Crystal & Space group & lab value & Theory & Result \\
\hline
CrWO$_4$ & P2$_1$/c, #14 & - & r2SCAN+U & maximum magnetic moment on an individual atom 2.48 μB; J$_s$ 0.73 T; lowest energy among non-FM spin configurations, referenced to FM 9 meV per magnetic atom \\
ordered Ta$_{0.5}$Nb$_{0.5}$N & P6$_3$mc, #186 & - & r²SCAN & volume 10.7 Å³/atom \\
lanthanum vanadate(010) slab & Cmce, #64 & - & r²SCAN & specific surface energy 0.48 J/m2 \\
spinel hafnium(IV) nitride & - & Hf3N4 (cubic (c-Hf3N4), I-43d): density 13.06 g/cm³ & r²SCAN & crystallographic density D$_x$ 10.63 g/cm^3; energy above the convex hull of competing phases 17 meV atom⁻¹; E$_{coh}$ 7.32 eV atom⁻¹ \\